Calculations on Ta3NbC2N2 (I4/mmm) with PET-OMAD-S (machine-learned potential) yield a frequency of the highest optical mode at Γ in the computed cell of 627.0 cm^-1 and a Nb2CN–Ta2CN mixing energy (P4/mmm endmembers as reference) of 2.099 meV/atom.
With PBEsol, we obtain for the (001) surface of ScAlO3 (C2/m) (5.8 Å film) a calculated minimum direct energy gap of 3.317 eV.